Calculations on gaseous NiH(dmap) (name: (1-dimethylamino-2-propoxo)hydridonickel) with ωB97M-V without VV10//ωB97X-D3(BJ) (remark: not checked against measurements) yield a mean static electronic polarizability volume α′ of 15.4 Å3. With ωB97M-V without VV10//ωB97X-D3(BJ), we obtain for gaseous TaCl4(OEt) (name: tetrachloro(ethoxo)tantalum) (remark: not checked against measurements) a mean static electronic polarizability volume α′ of 19.5 Å3. With ωB97M-V without VV10//ωB97X-D3(BJ), we obtain for gaseous GaCpMe (name: (cyclopentadienyl)(methyl)gallium) (remark: not checked against measurements) a mean static electronic polarizability volume α′ of 15.7 Å3. Calculations on gaseous InMe(O2CH) (name: (formato)(methyl)indium) with ωB97M-V without VV10//ωB97X-D3(BJ) (remark: not checked against measurements) yield a mean static electronic polarizability volume α′ of 11.0 Å3. Calculations on gaseous InMe2(NMe2) (name: (dimethylamido)dimethylindium) with ωB97M-V without VV10//ωB97X-D3(BJ) (remark: not checked against measurements) yield a mean static electronic polarizability volume α′ of 15.0 Å3. Calculations on gaseous TiCl3(NHMe) (name: trichloro(methylamido)titanium) with ωB97M-V without VV10//ωB97X-D3(BJ) (remark: not checked against measurements) yield a mean static electronic polarizability volume α′ of 15.2 Å3. With ωB97M-V without VV10//ωB97X-D3(BJ), we obtain for gaseous Mo(NtBu)(OH)2 (name: (tert-butylimido)dihydroxomolybdenum) (remark: not checked against measurements; a ground state's spin is unsure) a mean static electronic polarizability volume α′ of 17.0 Å3. Calculations on gaseous AlH2(NEt2) (name: (diethylamido)dihydridoaluminium) with ωB97M-V without VV10//ωB97X-D3(BJ) (remark: not checked against measurements) yield a mean static electronic polarizability volume α′ of 13.3 Å3. Calculations on gaseous GaMe2(tBu) (name: (tert-butyl)dimethylgallium) with ωB97M-V without VV10//ωB97X-D3(BJ) (remark: not checked against measurements) yield a mean static electronic polarizability volume α′ of 15.8 Å3. Calculations on gaseous Hf(MeCp)Me (name: methyl(methylcyclopentadienyl)hafnium) with ωB97M-V without VV10//ωB97X-D3(BJ) (remark: not checked against measurements; spin-contaminated) yield a mean static electronic polarizability volume α′ of 20.6 Å3. Calculations on gaseous Re(OH) (name: hydroxorhenium) with ωB97M-V without VV10//ωB97X-D3(BJ) (remark: not checked against measurements) yield a mean static electronic polarizability volume α′ of 9.54 Å3. With ωB97M-V without VV10//ωB97X-D3(BJ), we obtain for gaseous Si(nBu)Cl3 (name: butyltrichlorosilane) (remark: not checked against measurements) a mean static electronic polarizability volume α′ of 17.1 Å3. With ωB97M-V without VV10//ωB97X-D3(BJ), we obtain for gaseous YI2 (name: yttrium diiodide) (remark: not checked against measurements) a mean static electronic polarizability volume α′ of 22.3 Å3. With ωB97M-V without VV10//ωB97X-D3(BJ), we obtain for gaseous CrO2H2 (name: dihydridodioxochromium) (remark: not checked against measurements) a mean static electronic polarizability volume α′ of 6.20 Å3. With ωB97M-V without VV10//ωB97X-D3(BJ), we obtain for gaseous CH3 (name: methyl radical) (remark: not checked against measurements) a mean static electronic polarizability volume α′ of 2.44 Å3. With ωB97M-V without VV10//ωB97X-D3(BJ), we obtain for gaseous MgF(OH) (name: fluoro(hydroxo)magnesium) (remark: not checked against measurements) a mean static electronic polarizability volume α′ of 3.49 Å3. Calculations on gaseous WFCl5 (name: pentachlorofluorotungsten) with ωB97M-V without VV10//ωB97X-D3(BJ) (remark: not checked against measurements) yield a mean static electronic polarizability volume α′ of 18.9 Å3. With ωB97M-V without VV10//ωB97X-D3(BJ), we obtain for gaseous Sn(vinyl)4 (name: tetravinyltin) (remark: not checked against measurements) a mean static electronic polarizability volume α′ of 20.5 Å3. With ωB97M-V without VV10//ωB97X-D3(BJ), we obtain for gaseous InH3(OH2) (name: aquatrihydridoindium) (remark: not checked against measurements) a mean static electronic polarizability volume α′ of 7.51 Å3. With ωB97M-V without VV10//ωB97X-D3(BJ), we obtain for gaseous Ta(NEtMe)2 (name: bis(ethylmethylamido)tantalum) (remark: not checked against measurements) a mean static electronic polarizability volume α′ of 24.5 Å3. With ωB97M-V without VV10//ωB97X-D3(BJ), we obtain for gaseous In(CH2tBu)Cl2 (name: dichloro(neopentyl)indium) (remark: not checked against measurements) a mean static electronic polarizability volume α′ of 18.9 Å3. Calculations on gaseous AlHPh (name: hydrido(phenyl)aluminium) with ωB97M-V without VV10//ωB97X-D3(BJ) (remark: not checked against measurements) yield a mean static electronic polarizability volume α′ of 16.5 Å3. With ωB97M-V without VV10//ωB97X-D3(BJ), we obtain for gaseous MoF(NH2) (name: amidofluoromolybdenum) (remark: not checked against measurements) a mean static electronic polarizability volume α′ of 8.53 Å3. With ωB97M-V without VV10//ωB97X-D3(BJ), we obtain for gaseous RhF3 (name: rhodium trifluoride) (remark: not checked against measurements) a mean static electronic polarizability volume α′ of 5.33 Å3.